DFT results

[rev-vdW-DF2] MoF6 on the Si-terminated (110) surface of Mo3Si precovered with 14.8 F/nm², lateral cell area: 1.35 nm² (remark: the surface itself rearranges; the layer has a lower arrangement that the search missed; may include a further rebuilding of the surface): shortest interfacial F–Mo bond, adsorbate F to surface Mo = 2.18 Å, longest intra-adsorbate Mo-F bond length = 2.08 Å